{"formula": "Sn3CuCa", "sg": "Cmmm, orthorhombic", "xc": "DFT (r2SCAN)", "free-carrier plasma frequency [eV]": 4.35, "root mean square (RMS) electron velocity on the Fermi surface [×10⁵ m/s]": 7.71, "ρλ [×10⁻¹⁶ Ω m²]": 21.5, "smallest intraband plasma frequency [eV]": 2.37, "largest principal plasma frequency [eV]": 5.06, "ρ × λ (best axis) [×10⁻¹⁶ Ω m²]": 16.2}
{"formula": "ZnAuTa", "sg": "P4/nmm, tetragonal", "xc": "DFT (r2SCAN)", "remark": "metallic, and in good metals electrons carry most of the heat", "B/G ratio": 3.47, "longitudinal wave velocity [km/s]": 3.82, "shear sound velocity [km/s]": 1.74, "average sound speed v_avg [km/s]": 1.97, "θ_Debye [K]": 230, "κph,min [W/(m·K)]": 0.63}